Calculated properties

When a (11-23) grain boundary in Ru with S in hole 2 and Cl for its tight atom is calculated with r²SCAN, the excess free volume is 1.23 angstrom and the resistance-area product is 1.023 fΩ m².
We ran r²SCAN on a (10-13) grain boundary in Ru with O for its tight atom and found that its excess free volume is 0.597 angstrom and its resistance-area product is 0.576 fΩ m².
When a Σ = 9 (221) CSL boundary in cobalt containing an interstitial P atom at site 1 and F in place of the tightly packed host atom (cell enlarged 2-fold) is calculated with r²SCAN, the excess free volume is 0.887 angstrom and the resistance-area product is 1.036 fΩ m².
We ran r²SCAN on a Σ = 11 (332) boundary in tungsten containing one Si interstitial at position 2 and one O interstitial at position 3 and found that its excess free volume is 1.01 angstrom and its resistance-area product is 1.434 fΩ m².